At the DFT (r2SCAN) level, TaCoP (space group P2₁/m) shows a magnetic moment of 0.04 μB per atom.